Computed values

When Ba2IrTaO6 (barium iridium tantalum oxide) [Fm-3m] (gap: HSE06, wavelength: 589, thickness: 500) is calculated with r²SCAN with independent particles and HSE06's gap, at long wavelengths, the long-wave refractive index by independent particles is 2.29 and the long-wave birefringence by independent particles is 0.000.
Experimentally, CsAlSiO4 (phase not stated) has a refractive index of 1.574 (at 589 nm, optically isotropic). When CsAlSiO4 [P31c] (gap: HSE06, wavelength: 589, thickness: 500) is calculated with r²SCAN with independent particles and HSE06's gap, at long wavelengths, the long-wave refractive index by independent particles is 1.58 and the long-wave birefringence by independent particles is 0.010.
We ran r²SCAN with independent particles and HSE06's gap, at long wavelengths on BaZnBr4 (barium zinc bromide) [I41/a] (gap: HSE06, wavelength: 589, thickness: 500) and found that its long-wave refractive index by independent particles is 1.84 and its long-wave birefringence by independent particles is 0.011.
We ran r²SCAN with independent particles and HSE06's gap, at long wavelengths on delafossite YCuO2 [R-3m] (gap: HSE06, wavelength: 589, thickness: 500) and found that its long-wave refractive index by independent particles is 2.05 and its long-wave birefringence by independent particles is 0.142.
We ran r²SCAN with independent particles and G0W0's gap, at long wavelengths on strontium yttrate [Fd-3m] (gap: G0W0, wavelength: 589, thickness: 500) and found that its long-wave refractive index by independent particles is 1.80 and its long-wave birefringence by independent particles is 0.000.
When Ruddlesden-Popper SrLa2Al2O7 (gap: HSE06, wavelength: 589, thickness: 500) is calculated with r²SCAN with independent particles and HSE06's gap, at long wavelengths, the long-wave refractive index by independent particles is 1.95 and the long-wave birefringence by independent particles is 0.025.
When Ba2MnFeO6 (barium manganese iron oxide) [Amm2] (gap: HSE06, wavelength: 589, thickness: 500) is calculated with r²SCAN+U with independent particles and HSE06's gap, at long wavelengths, the long-wave refractive index by independent particles is 2.53 and the long-wave birefringence by independent particles is 0.243.
We ran r²SCAN with independent particles and HSE06's gap, at long wavelengths on NaBiO3 [Cmcm] (gap: HSE06, wavelength: 589, thickness: 500) and found that its long-wave refractive index by independent particles is 2.14 and its long-wave birefringence by independent particles is 0.086.
We ran r²SCAN with independent particles and HSE06's gap, at long wavelengths on cadmium metaphosphate [I-4] (gap: HSE06, wavelength: 589, thickness: 500) and found that its long-wave refractive index by independent particles is 1.57 and its long-wave birefringence by independent particles is 0.028.
We ran r²SCAN+rVV10 with independent particles and HSE06's gap, at long wavelengths on MgCd3Cl8 [R-3m] (gap: HSE06, wavelength: 589, thickness: 500) and found that its long-wave refractive index by independent particles is 1.81 and its long-wave birefringence by independent particles is 0.040.
We ran r²SCAN with independent particles and HSE06's gap, at long wavelengths on BiCd2GaO6 [R3] (gap: HSE06, wavelength: 589, thickness: 500) and found that its long-wave refractive index by independent particles is 2.18 and its long-wave birefringence by independent particles is 0.079.